Simulation summary

At the DD-PBE0 on HSE06 geometries level, Co on Si's site in diamond cubic Si [Fd-3m] (charge 0, spin 1/2, about C3v symmetry, nucleus: Si with 1 Co at 2.31 Å and 3 Si at 2.35 Å, 2.31 Å from the atom with the most spin) (remark: not fully relaxed; may be spin-contaminated) shows a Voronoi spin population of the atom of 0.120 electrons.